Computed values

lone iridium adatom on Ir(111); r²SCAN+rVV10; distance to the nearest Ir atom (at the easiest hop's saddle) 2.40 Å; height above the clean surface's outermost atom (at the easiest hop's saddle) 1.93 Å; Bader charge (at the easiest hop's saddle) -0.04 e; magnitude of its Hirshfeld spin moment (at the easiest hop's saddle) 1.28 μB